Computed values

adsorbate-free Cu(111) surface, ordered monolayer of the carboxylic acid C7H5F9O2 (R-COOH → RCOO* + ½ H2, R = 1H,1H,2H,2H-perfluorohexyl), molecular coverage 3.64 nm⁻², 2 per periodic cell by rev-vdW-DF2 (remark: not checked against measurements) → per-molecule reaction energy ΔE_r (from the uncoated surface and gaseous reactant, ΔE_r < 0 favorable) -0.99 eV, reaction energy per unit area relative to the uncoated surface and gas-phase molecules (negative = favorable) -3.6 eV/nm², work function of the surface without the monolayer 5.05 eV
bare Mo(110), ordered monolayer of the alkyne C14H26 (R-C≡CH → RCC* + ½ H2, R = dodecyl), 3.58 molecules per nm², 1 per cell by optB88-vdW on rev-vdW-DF2 geometries (remark: not checked against measurements) → per-molecule reaction energy ΔE_r (from the uncoated surface and gaseous reactant, ΔE_r < 0 favorable) -4.60 eV
hydroxylated α-Al2O3(0001) surface with 15.3 bridging OH groups per nm², ordered monolayer of the silanetriol C11H26O3Si (O-H* + R-Si(OH)3 → O-Si(OH)2R* + H2O, R = undecyl), molecular coverage 3.41 nm⁻², 2 per periodic cell by rev-vdW-DF2 (remark: not checked against measurements; the silanes aren't cross-linked) → per-molecule reaction energy ΔE_r (from the uncoated surface and gaseous reactant, ΔE_r < 0 favorable) -1.24 eV, reaction energy per unit area relative to the uncoated surface and gas-phase molecules (negative = favorable) -4.2 eV/nm²
bare W(110), ordered monolayer of the phosphonic acid C12H27O3P (R-PO(OH)2 → RPO3H* + ½ H2, R = dodecyl), 3.54 molecules per nm², 1 per cell by r²SCAN+rVV10 on rev-vdW-DF2 geometries (remark: not checked against measurements) → per-molecule reaction energy ΔE_r (from the uncoated surface and gaseous reactant, ΔE_r < 0 favorable) -3.78 eV, work function of the surface without the monolayer 5.02 eV